## hydrogen atom bound to the bare palladium(111) surface, surface coverage 0.95 /nm²
RPBE results
shortest adsorbate–surface H–Pd distance: 1.81 Å